Computed values

According to r2SCAN, an O atom (bonded to 1 In, 1 Ga and 1 Zn; 2.87 Å from the defect) at an O vacancy (charge 0; the missing O was bonded to 1 Ga and 2 Zn; nearest metals Ga at 1.5 Å, Zn at 1.5 Å, Zn at 2.2 Å, Ga at 3.2 Å and Ga at 3.6 Å) in InGaZnO4 in the amorphous phase (remark: such values missed their lab check; a learned potential made the glass) has a C_Q (e²qQ/h) of ¹⁷O of 5.18 MHz and an asymmetry parameter η of the electric field gradient tensor of 0.15.